At the GGA-PBEsol level, orthorhombic InAl2NP2 (Imm2) shows a VRH shear modulus G of 48.96 GPa, a polycrystalline Young's modulus (Hill) of 126.2 GPa, a Poisson's ratio (Voigt–Reuss–Hill average) of 0.289, a Vickers hardness (empirical model) of 7.392 GPa and an aggregate compressional wave velocity VP of 6.659 km s⁻¹.
At the PET-OMat-S (machine-learned potential) level, rhombohedral LaAuGe2 (R-3m) shows a VRH shear modulus G of 26.66 GPa, a polycrystalline Young's modulus (Hill) of 71.91 GPa, an elastic constant C11 of 136.1 GPa, an elastic constant C12 of 71.29 GPa, an elastic constant C13 of 47.13 GPa and an elastic constant C33 of 116.8 GPa.
At the GGA-PBEsol level, orthorhombic Cu2CdHfSe2Te2 (Fmm2) shows a VRH shear modulus G of 7.98 GPa, a polycrystalline Young's modulus (Hill) of 22.91 GPa, a Poisson's ratio (Voigt–Reuss–Hill average) of 0.435, an aggregate compressional wave velocity VP of 3.247 km s⁻¹ and a transverse sound velocity vt of the polycrystalline aggregate of 1.101 km s⁻¹.
According to PET-OMAD-S (machine-learned potential), tetragonal BaGa2Te4 (P4/nbm) has a VRH shear modulus G of 13.38 GPa, a polycrystalline Young's modulus (Hill) of 33.60 GPa, an elastic constant C11 of 36.46 GPa, an elastic constant C12 of 14.79 GPa, an elastic constant C13 of 13.61 GPa and an elastic constant C33 of 51.81 GPa.
According to MACE-MPA-0+D3(BJ) (machine-learned potential), trigonal BaZnSbH (P3m1) has a VRH shear modulus G of 31.76 GPa, a polycrystalline Young's modulus (Hill) of 77.42 GPa, an elastic constant C11 of 105.5 GPa, an elastic constant C12 of 32.41 GPa, an elastic constant C13 of 24.49 GPa and an elastic constant C33 of 58.45 GPa.
At the PET-OMat-S (machine-learned potential) level, monoclinic HfNb2TaC4 (P2/m) shows a VRH shear modulus G of 174.3 GPa, a polycrystalline Young's modulus (Hill) of 432.4 GPa, a Poisson's ratio (Voigt–Reuss–Hill average) of 0.240, an aggregate compressional wave velocity VP of 6.934 km s⁻¹, a transverse sound velocity vt of the polycrystalline aggregate of 4.055 km s⁻¹ and a Debye temperature ΘD from the average sound velocity of 591.1 K.
According to PET-OMat-S+D3(BJ) (machine-learned potential), tetragonal Ga4BSb5 (I-4m2) has a VRH shear modulus G of 32.16 GPa, a polycrystalline Young's modulus (Hill) of 81.53 GPa, an elastic constant C11 of 106.9 GPa, an elastic constant C12 of 25.92 GPa, an elastic constant C13 of 42.01 GPa and an elastic constant C33 of 92.32 GPa.
At the MACE-MPA-0 (machine-learned potential) level, tetragonal Ir8CoRu (P4/m) shows a VRH shear modulus G of 219.1 GPa, a polycrystalline Young's modulus (Hill) of 554.4 GPa, an ω_max(Γ) of the simulation cell of 192.0 cm^-1, a mixing enthalpy with respect to I4/m Ir4Co and I4/m Ir4Ru of 8.464 meV atom⁻¹, a Poisson's ratio (Voigt–Reuss–Hill average) of 0.265 and an aggregate compressional wave velocity VP of 5.853 km s⁻¹.
According to PET-MAD-S 1.6 (machine-learned potential), tetragonal LaTeF (P4/nmm) has a VRH shear modulus G of 29.62 GPa, a polycrystalline Young's modulus (Hill) of 77.97 GPa, a relative total energy (P63/mmc phase taken as zero) of 42.48 meV atom⁻¹, a Poisson's ratio (Voigt–Reuss–Hill average) of 0.316, an aggregate compressional wave velocity VP of 4.072 km s⁻¹ and a transverse sound velocity vt of the polycrystalline aggregate of 2.112 km s⁻¹.
According to PET-OMat-S (machine-learned potential), hexagonal Nb4VCN4 (P-6m2) has a VRH shear modulus G of 192.1 GPa, a polycrystalline Young's modulus (Hill) of 475.3 GPa, an elastic constant C11 of 543.0 GPa, an elastic constant C12 of 163.9 GPa, an elastic constant C13 of 150.5 GPa and an elastic constant C33 of 712.4 GPa.
According to MACE-MPA-0 (machine-learned potential), monoclinic La4NiPt3Si4 (C2) has a VRH shear modulus G of 29.21 GPa, a polycrystalline Young's modulus (Hill) of 78.50 GPa, an ω_max(Γ) of the simulation cell of 292.4 cm^-1, a mixing enthalpy with respect to I41md LaNiSi and I41md LaPtSi of 1.036 meV atom⁻¹, a Poisson's ratio (Voigt–Reuss–Hill average) of 0.344 and an aggregate compressional wave velocity VP of 3.863 km s⁻¹.
At the HSE12s level, tetragonal SrIrCoB2 (I-4m2) shows a VRH shear modulus G of 73.25 GPa, a polycrystalline Young's modulus (Hill) of 178.1 GPa, an elastic constant C11 of 334.3 GPa, an elastic constant C12 of 45.19 GPa, an elastic constant C13 of 25.55 GPa and an elastic constant C33 of 149.7 GPa.
According to Stillinger-Weber (force field), tetragonal Zn2SeTe (I-42d) has a VRH shear modulus G of 31.98 GPa, a polycrystalline Young's modulus (Hill) of 83.96 GPa, a relative total energy (P3m1 phase taken as zero) of -14.51 meV atom⁻¹, a Poisson's ratio (Voigt–Reuss–Hill average) of 0.313, an aggregate compressional wave velocity VP of 4.632 km s⁻¹ and a transverse sound velocity vt of the polycrystalline aggregate of 2.418 km s⁻¹.
According to optB88-vdW, GaInS2 (R-3m) has a VRH shear modulus G of 19.94 GPa, a polycrystalline Young's modulus (Hill) of 53.29 GPa, an elastic constant C11 of 86.45 GPa, an elastic constant C12 of 42.64 GPa, an elastic constant C13 of 37.99 GPa and an elastic constant C33 of 78.37 GPa.
At the Stillinger-Weber (force field) level, Cd2Hg2S3Te (Pm) shows a VRH shear modulus G of 27.03 GPa, a polycrystalline Young's modulus (Hill) of 70.12 GPa, an ω_max(Γ) of the simulation cell of 358.9 cm^-1, a Poisson's ratio (Voigt–Reuss–Hill average) of 0.297, an aggregate compressional wave velocity VP of 3.782 km s⁻¹ and a transverse sound velocity vt of the polycrystalline aggregate of 2.031 km s⁻¹.
According to PET-OMat-S (machine-learned potential), rhombohedral InPbSb2 (R-3m) has a VRH shear modulus G of 14.52 GPa, a polycrystalline Young's modulus (Hill) of 39.84 GPa, an elastic constant C11 of 71.62 GPa, an elastic constant C12 of 37.24 GPa, an elastic constant C13 of 46.07 GPa and an elastic constant C33 of 64.64 GPa.